Simulation summary

CuAlSe2 (P42/m) by HSE06 hybrid DFT => computed minimum direct band gap 4.063 eV; vs lab value: CuAlSe2 (chalcopyrite, I-42d): band gap = 2.65 eV (110 K, direct)
V2MoO8 (vanadium molybdenum oxide) (Cmm2), uniaxially strained by -1.5% along [010] by DFT (PBEsol) => computed minimum direct band gap 1.298 eV
dibismuth triselenide (P-3m1) by HSE06+D3(BJ) => computed minimum direct band gap 0.972 eV; vs lab value: Bi2Se3 (R-3m): band gap = 0.3 eV (298 K)
Mg2CdSe2Te (Cmc21), -3% uniaxial strain along [100] by HSE06 hybrid DFT => computed minimum direct band gap 2.675 eV